[PBEsol] tetragonal ordered CdSe0.5Te0.5 (P-4m2), +3% uniaxial strain along [100]: calculated electronic band gap = 0.36 eV
[r²SCAN+rVV10+SOC] Bi3S4 (R-3m) (remark: doubtful: it includes the strain energy of another functional's geometry): formation energy = -0.31 eV per atom
[HSE06] triclinic Mg2Zn3Te2O3 (P1): calculated E_g (direct) = 1.709 eV
[PBEsol] rhombohedral Mg2LaTaO6 (R-3): formation energy = -2.99 eV per atom